Q: What does PBEsol give for the band of the symmetric Si-C stretch of CH3 bonded to Si (mixed with the symmetric Si-O stretch of O bonded to two Si; one mode per cell) at the reacting site before the step O-SiMe3* + BCl3 → O-BCl2* + SiMe3Cl (earlier: SiMe3(NMe2) binds at O-H and loses NMe2 as HNMe2) on (101) surface of α-cristobalite SiO₂ with 4.9 Q³ silanols/nm² (cell covering 1.6 square nanometres) (remark: not checked against measurements; less sure, as it couples to atoms that were held)?
A: The per-cell infrared absorption intensity for light polarized normal to the surface is 2.7 km/mol.

Task: estimate the harmonic transition-state theory on optB88-vdW//rev-vdW-DF2 result for the reaction Al(Me-amd)Cl* → Al(Me-amd)* + Cl* on Al-terminated Ni2Al3(10-11) (Me-amd: N,N'-dimethylacetamidinate) (remark: the same calculation in rev-vdW-DF2 missed its lab check on barriers).
Answer: log10 k_fwd (s⁻¹) at 200 °C 4.1, log10 k_fwd (s⁻¹) at 300 °C 5.6, log10 k_fwd (s⁻¹) at 400 °C 6.7 and log10 k_b (s⁻¹ per site, unit coverages) at 300 °C 7.9

Task: estimate the r²SCAN result for an Al vacancy near the interface of SiO₂ deposited on the polar faces of Al₀.₂₅Ga₀.₇₅N (5.9 Å into the Al₀.₂₅Ga₀.₇₅N from interface 1, the metal face, (0001), of Al₀.₂₅Ga₀.₇₅N against SiO₂, site bonded to 4 N) (remark: one site in one model; a metastable level in HSE06; the defect moves or rebonds away from this site; not converged with the cell's size; an unsure charge correction; the same calculation in HSE06 missed its lab check).
Answer: E_t − E_v (+3/+2), Al₀.₂₅Ga₀.₇₅N 0.55 eV

Q: What does r2SCAN+rVV10//rev-vdW-DF2 give for SiH2I2 adsorbed on Si-terminated TaSi2(10-12) precovered with 7.9 Br per nm² (1.53 nm² cell) (remark: the same calculation in rev-vdW-DF2 missed its lab check on clean surfaces; the surface itself rearranges; an adsorbed state may be short-lived; it may split as it lands; the layer has a lower arrangement that the search missed; may include a further rebuilding of the surface)?
A: The adsorption energy (negative values indicate binding) is -0.46 eV.

Task: estimate the PBE0-D3(BJ)//ωB97X-D3(BJ) result for the gas-phase ligand exchange Al(CH3)2Cl + Si(CH3)3(N(CH3)2) → Al(N(CH3)2)(CH3)Cl + Si(CH3)4 (remark: not checked against measurements).
Answer: enthalpy of reaction at 298 K -36.9 kJ mol⁻¹

Q: What does r2SCAN with half a core hole give for an O atom (neighbours Ga at 1.85 Å (which has 4 O), Ga at 1.85 Å (4 O), In at 2.26 Å (5 O); 2.37 Å from the defect) at an O vacancy (charge +2; the missing O was bonded to 2 Ga and 1 Zn; nearest metals Ga at 2.1 Å, Ga at 2.7 Å, Zn at 2.7 Å, Ga at 3.4 Å and Zn at 3.9 Å) in melt-quenched amorphous InGaZnO₄ (quench rate 270 K/ps) (remark: such values missed their lab check; a learned potential made the glass)?
A: The shift in the O K-edge absorption threshold with respect to the same atom without the defect is 0.20 eV and the change in oxygen K-edge X-ray absorption centroid energy from that of the same atom without the defect is 0.19 eV.

Q: What does harmonic transition-state theory on optB88-vdW//rev-vdW-DF2 give for the reaction Ni(CH2CHCH2)(Cp)* → Ni(cyclo[CCHCHCHCH])(CH2CHCH2)* + H* on Ni/Si-terminated NiSi(111) precovered with 2.6 Si per nm² (1.16 nm² of surface per periodic cell) (remark: the same calculation in rev-vdW-DF2 missed its lab check on clean surfaces' barriers; may be too fast, as any rise to the separated fragments isn't counted)?
A: The log10 k_fwd (s⁻¹) at 200 °C is -1.3, the log10 k_fwd (s⁻¹) at 300 °C is 1.2, the log10 k_fwd (s⁻¹) at 400 °C is 3.0 and the log10 of the fraction of gas-phase collisions with the surface that lead to reaction at 300 °C is -0.4.

Q: What does PBEsol (partly with r2SCAN force constants) + T-matrix and Boltzmann transport give for As on N's site in wurtzite InN in P63mc (neutral, 1e20 defects/cm³, 300 K, relaxation-time approximation) (remark: the same calculation in r2SCAN missed its lab check; the host's gap nearly or wholly closes in this functional)?
A: The upper cutoff frequency for 50% of the cumulative phonon thermal conductivity is 2.5 THz and the phonon MFP at 50% thermal conductivity accumulation is 190 nm.

Task: estimate the r2SCAN+rVV10 result for CH4 adsorbed on GaN(0001), with three Cl for every four top Ga atoms (coverage 0.95 per nm², intact) (remark: the slab has an unscreened polarization field).
Answer: slab deformation energy 0.00 eV, E(adsorbate in adsorbed geometry) − E(relaxed free adsorbate) 0.00 eV, interaction energy between the deformed adsorbate and the deformed surface -0.12 eV, nonlocal vdW term of the adsorption energy -0.08 eV, ΔE_ZPE on adsorption 0.02 eV and top harmonic vibrational wavenumber of the adsorbate 3146 cm-1

Q: What does r2SCAN+rVV10//PBE0-D3(BJ) give for the gas-phase reaction cyclo[CH2CH2CHCHCHCHCHCH] → cyclo[CH2CHCHCHCHCHCHCH] + H?
A: The reaction enthalpy at 298 K is 213.1 kJ mol⁻¹.

Task: estimate the binary-encounter-Bethe (BEB) theory on G0W0 levels//ωB97X-D3(BJ) result for gaseous AuCl(NH3) (name: amminechlorogold) (remark: not checked against measurements).
Answer: electron-impact TICS at 10 eV 0.263 Å², electron-impact TICS at 12 eV 1.34 Å², electron-impact TICS at 15 eV 3.54 Å², electron-impact TICS at 20 eV 6.60 Å², electron-impact TICS at 30 eV 10.7 Å² and electron-impact TICS at 50 eV 13.9 Å²

Task: estimate the LAK ΔSCF on r2SCAN geometries result for an O atom (neighbours Zn at 2.07 Å (which has 4 O), In at 2.12 Å (6 O), In at 2.12 Å (6 O), Zn at 2.18 Å (4 O), Zn at 2.40 Å (5 O); 2.4 Å from the defect) at an O vacancy with one H 2.6 Å away (charge -1; as H on metal; the missing O was bonded to 3 In and 1 Zn; the metals nearest to the vacant site are In at 1.8 Å, Zn at 2.3 Å, In at 2.3 Å, In at 2.6 Å and Zn at 2.8 Å) in amorphous In-Ga-Zn oxide (In:Ga:Zn = 2:1:3) (remark: not checked against measurements; a learned potential made the glass; it may ionize in a larger cell; metals trap two of the electrons, and in HSE06 such forms are almost never as stable as charge +1; without the cell's charged background, about 0.2 eV higher per unit of positive charge).
Answer: O 1s core-level binding energy shift relative to the O average in the defect-free film -0.61 eV

Task: estimate the r²SCAN result for a Zn atom (neighbours O at 1.89, 1.91 and 1.92 Å; nearest metal Zn at 3.05 Å; 2.2 Å from the defect) at an O vacancy (charge +2; the missing O was bonded to 2 Ga and 1 Zn; nearest metals Zn at 2.2 Å, Ga at 2.7 Å, Ga at 3.3 Å, Ga at 3.5 Å and Zn at 3.5 Å) in gallium zinc oxide (amorphous, 2 Ga per 1 Zn) (remark: such values missed their lab check; a learned potential made the glass).
Answer: ⁶⁷Zn quadrupole coupling constant (C_Q) 47.3 MHz and η_Q 0.14

Task: estimate the LAK on r2SCAN geometries result for an O atom (bonded to 3 In and 1 Ga; to 3 In without the defect; 3.54 Å from the defect) at interstitial H (charge -1; as H on metal; nearest metals In at 1.8 Å, In at 3.1 Å, In at 3.4 Å, In at 3.5 Å and In at 3.5 Å) in amorphous In-Ga-Zn oxide (In:Ga:Zn = 4:1:1) (remark: such values missed their lab check; a learned potential made the glass; usually not the lowest form at this charge).
Answer: nuclear quadrupole coupling constant C_Q of ¹⁷O 2.39 MHz

Task: estimate the DD-r2SCAN result for a nearest-neighbor Va_C–O_C pair in diamond (carbon) (lowest formation energy configuration for each q).
Answer: lowest principal elastic dipole moment at charge +1 and E_F = E_v (positive sign: defect expands the lattice) -4.9 eV, intermediate principal double-force moment of the defect (elastic dipole, positive = expansive), charge +1, Fermi level at the top of the valence band 3.9 eV and largest elastic dipole eigenvalue at charge +1, Fermi energy at the valence-band maximum (positive if the lattice expands) 9.5 eV

Q: What does HSE06 give for a nearest-neighbor La_Zr–Ga_Zr pair in monoclinic zirconium dioxide (lowest formation energy configuration for each q) (remark: not checked against measurements)?
A: The lowest principal elastic dipole moment at charge -2 and E_F = E_v (positive sign: defect expands the lattice) is 4.5 eV, the intermediate principal double-force moment of the defect (elastic dipole, positive = expansive), charge -2, Fermi level at the top of the valence band is 10.4 eV and the largest elastic dipole eigenvalue at charge -2, Fermi energy at the valence-band maximum (positive if the lattice expands) is 26.2 eV.

Q: What does HSE06 give for the B_Mo defect in α-molybdenum(VI) oxide?
A: The shortest B–O separation, defect charge +2 is 1.40 Å, the B dopant offset from the lattice site at q = +2 is 1.86 Å, the shortest B–O separation, defect charge +1 is 1.34 Å, the B dopant offset from the lattice site at q = +1 is 1.55 Å, the shortest B–O separation, defect charge 0 is 1.44 Å and the B dopant offset from the lattice site at q = 0 is 1.00 Å.

Q: What does RPBE on r2SCAN geometries give for Ag in solid solution in tungsten (W) in Pm3̄n (remark: the same calculation in r2SCAN missed its lab check)?
A: The equilibrium interstitial diffusion activation energy Q, measured from its lowest-energy site is 7.44 eV.

Q: What does binary-encounter-Bethe (BEB) theory on G0W0 levels//ωB97X-D3(BJ) give for gaseous Mo(SiH3)F5 (name: pentafluoro(silyl)molybdenum) (remark: not checked against measurements)?
A: The electron-impact TICS at 12 eV is 0.0971 Å², the electron-impact TICS at 15 eV is 0.561 Å², the electron-impact TICS at 20 eV is 3.05 Å², the electron-impact TICS at 30 eV is 7.63 Å², the electron-impact TICS at 50 eV is 12.0 Å² and the electron-impact TICS at 70 eV is 13.6 Å².

Task: estimate the HSE06 on r2SCAN geometries result for SiGe (F-43m) at 6.25% Zn occupancy of the Si site (1.5×10²¹ Zn atoms per cm³) (atomically ordered alloy, neutral dopants on a regular lattice, r2SCAN cell of the dopant-free crystal, SOC off) (remark: not checked against measurements).
Answer: Ω_cell × rms hole–dopant matrix element M_kk′ for k and k′ 0.80 Å⁻¹ apart at 0.36 eV from the band edge 190 eV Å³

Q: What does ωB97M-V//r2SCAN+rVV10 give for the reaction O-H* + SiH3(NiPr2) → O-SiH3* + HNiPr2 (first ligand exchange) on chlorinated α-Al₂O₃(0001) with 5.1 terminal Cl/nm² and 5.1 bridging OH/nm² (cell cross-section 1.37 nm² parallel to the surface) (remark: not checked against measurements)?
A: The adsorption energy before reaction (negative if bound) is -0.40 eV, the ΔE_rxn from the separated reactants to the separated products is 0.37 eV and the E(separated products, best site found) − E(separated reactants) is 0.26 eV.

Q: What does r2SCAN+rVV10 give for one adsorbed Rh atom on an Mo(211) substrate (remark: the program warned about an electronic state; the slab's magnetism may be an artefact)?
A: The energy change on swapping places with a surface atom is 0.994 eV.

Task: estimate the harmonic transition-state theory on RPBE//rev-vdW-DF2 result for the reaction Ru(chd)(CO)3* → Ru(CO)3* + chd* on Ru(10-15) precovered with 5.9 CO per nm² (1.69 nm² cell, chd: 1,3-cyclohexadiene) (remark: the barrier may be far too high, as the path may not begin at the reactant's lowest pose; may be too fast, as any rise to the separated fragments isn't counted; DFT didn't follow the whole path).
Answer: log10 k_fwd (s⁻¹) at 200 °C -7.0, log10 k_fwd (s⁻¹) at 300 °C -3.2 and log10 k_fwd (s⁻¹) at 400 °C -0.6

Task: estimate the LAK with a full core hole on r2SCAN geometries result for an O atom (neighbours Ga at 1.91 Å (which has 4 O), Ga at 1.92 Å (4 O), In at 2.26 Å (5 O); 1.64 Å from the defect) at an O vacancy (charge +2; the missing O was bonded to 3 Ga; nearest metals Ga at 1.9 Å, Ga at 2.1 Å, Ga at 2.4 Å, Ga at 3.1 Å and In at 3.3 Å) in indium gallium oxide (amorphous, 1 In per 2 Ga) (smeared by 1 eV, energy axis anchored to the peak position measured for ZnO) (remark: such values missed their lab check; a learned potential made the glass).
Answer: E_onset (O K-edge, σ = 0.25 Mb) 532.36 eV, spectral centroid E_c of the oxygen K-edge absorption in the range 528 to 548 eV 538.12 eV, energy position of peak 1 of 4 in the O K-edge X-ray absorption near-edge structure 534.3 eV, O K-edge XAS peak position (peak 2 of 4) 536.8 eV, hν at O K-edge XAS peak 3 of 4 543.7 eV and E_peak (O K-edge XAS, peak 4 of 4) 547.2 eV